DFT results

According to scalar-relativistic MP2, an isolated pair of neutral Sb and Hf atoms (lowest electronic state found, spin-unrestricted) (remark: unlike r2SCAN's) has a 2M_S at R = 1.4 Å of 1.